Computed values

Q: What does AM05 give for WFe2Ni in P4/mmm (remark: doubtful: it includes the strain energy of another functional's geometry)?
A: The energy of formation is 0.0 eV/atom.